DFT results

Within PBEsol, Ba3Sc4O9 [No. 148] (remark: doubtful) is found to have an average electron effective mass of 1.62 m_0.
KRb2Nb3O9 [No. 156] was studied in v2-sregTM, where its average electron effective mass equals 1.09 m_0.
KNaTeCl6 [No. 149] was studied in rMS-RPBEl (remark: doubtful), where its average electron effective mass equals 3.05 m_0.
Na2BaSiTe4 [I-42m] was studied in BLYP, where its average electron effective mass equals 0.41 m_0.
Cs2Li4BiSb [No. 25] was studied in LDA, where its average electron effective mass equals 0.16 m_0.
Within r2SCAN, NaYOsH6 [No. 216] is found to have an average electron effective mass of 0.68 m_0.
ordered ZnS0.5Se0.25Te0.25 [No. 38] was studied in PBEsol, where its average electron effective mass equals 0.12 m_0.
Within SCAN+rVV10, ordered ZrTa0.5Nb2.5Se6 [No. 1] is found to have an average electron effective mass of 1.16 m_0.
Within PBEsol, Cs2SrMnBr6 [No. 225] (remark: doubtful) is found to have an average electron effective mass of 1.85 m_0.
magnesite (MgCO3) [No. 167] (+1.5% biaxial strain in the (0001) plane, other dimensions held) was studied in WC, where its average electron effective mass equals 1.16 m_0.
Within MS-PBEl, ordered Cs0.5Na0.5AgTe [No. 164] is found to have an average electron effective mass of 0.08 m_0.
Within r2SCAN, Au4Se4IBr3 [P1] is found to have an average electron effective mass of 0.44 m_0.
YGaF6 [No. 148] was studied in PBEsol, where its average electron effective mass equals 0.61 m_0.
Within r2SCAN, SrHfSi2O7 [No. 63] is found to have an average electron effective mass of 0.46 m_0.
CdHg2S3 [Cc] was studied in r2SCAN, where its average electron effective mass equals 0.05 m_0.
ordered Ca2Ta0.5Nb0.5N3 [No. 5] was studied in HISS, where its average electron effective mass equals 0.41 m_0.